First-principles data

formula  symmetry  theory  remark  result
orthorhombic CrBa$_2$Se$_4$  Pnma  r2SCAN+rVV10  -  distance to the convex hull 69 meV atom⁻¹; atomisation energy per atom 4.33 eV/atom; density ρ 5.21 g cm⁻³
triclinic ZnC$_6$H$_2$O$_4$N$_2$·2H$_2$O  P-1  r2SCAN+rVV10  -  electron effective mass along an axis tilted 18 degrees from [1−1−1] 1.2 m0; electron effective mass along an axis tilted 19 degrees from [111] 2.8 m0; electron effective mass along an axis tilted 19 degrees from [01−1] 3.2 m0
monoclinic MnSc$_2$Ge$_2$  C2/m  r²SCAN  -  mean atomic volume 18 Å³/atom
monoclinic NbTl$_2$CsF$_8$  P2/m  HSE06  -  computed smallest valence-to-conduction band separation at the same k-point 3.81 eV; computed band gap including spin-orbit coupling 3.77 eV; computed minimum vertical band gap in the presence of SOC 3.81 eV
monoclinic NpLiKCl$_5$  C2/c  r2SCAN+rVV10  -  magnitude of the spin contribution to the neptunium magnetic moment in the presence of SOC 3.56 μ_B; net μ$_{spin}$ (SOC) 3.88 μB per formula unit
triclinic C$_6$H$_4$O$_2$NCl  P-1  r2SCAN+rVV10  -  absolute value of the nuclear quadrupole coupling constant of chlorine 72.7 MHz; highest ν$_{NQR}$(Cl) 36.6 MHz
monoclinic MnSe$_2$Br  C2/m  r2SCAN+rVV10  -  net spin moment 0.8 μ_B/atom
monoclinic NiAg$_2$TlF$_8$  P2/m  r2SCAN+U  -  EFG tensor eigenvalue V$_{zz}$ for Tl -15.8 ×10²¹ V/m²; asymmetry parameter of the electric field gradient at Tl 0.89; EFG tensor eigenvalue V$_{zz}$ for Ag -10.1 ×10²¹ V/m²; asymmetry parameter of the electric field gradient at Ag 0.06; EFG tensor eigenvalue V$_{zz}$ for Ni -2.93 ×10²¹ V/m²; asymmetry parameter of the electric field gradient at Ni 0.10
cubic AuNiTa$_6$  Pm-3  r²SCAN  -  wavelength at the reflectance minimum 740 nm; minimum reflectance of the dip 62 %
tetragonal Zn$_9$Cu$_2$Ba  I4$_1$/amd  r²SCAN  -  reflectance (λ = 450 nm) 69 %; reflectance (λ = 550 nm) 70 %; reflectance (λ = 633 nm) 69 %; reflectance (λ = 650 nm) 68 %
monoclinic InAu$_6$Cu$_2$  C2/m  r²SCAN  metallic, and in good metals electrons carry most of the heat  Pugh ratio (K/G) 6.44; longitudinal sound velocity v$_L$ 3.14 km/s; transverse sound velocity 1.13 km/s; Debye sound velocity v$_D$ 1.28 km/s; Debye temperature T$_D$ 149 K; minimum lattice thermal conductivity 0.46 W/(m·K)
hexagonal Al$_3$Ni$_2$CoHf$_3$  P-62m  r²SCAN  -  volume-normalised absorption cross-section of a small spherical particle in water over 400–700 nm 12 μm²/μm³; volume-normalised absorption cross-section of a small spherical particle in water over 700–1350 nm 3.9 μm²/μm³
BaMgPt2Al  I-4m2  r²SCAN  -  mean atomic volume 22 Å³/atom
monoclinic CrMnY$_2$O$_6$  P2$_1$/c  GW (G0W0 from r2SCAN)  -  computed smallest valence-to-conduction band separation at the same k-point 2.15 eV; computed band gap including spin-orbit coupling 2.01 eV; QP renormalization factor Z$_{VBM}$ 0.70; spectral weight of the quasiparticle peak at the CBM 0.70
monoclinic Zn$_3$Cr$_4$Y$_2$C$_3$  C2/c  r²SCAN  -  average Y Bader charge 1.69 e; average Cr Bader charge 0.91 e; average Zn Bader charge -0.65 e; average C Bader charge -1.70 e
rhombohedral Ca$_3$Rh$_2$Se$_6$O$_{18}$  R-3c  r²SCAN  -  m$_h$* (ab plane) 5.5 m0; hole effective mass along the c axis 8.3 m0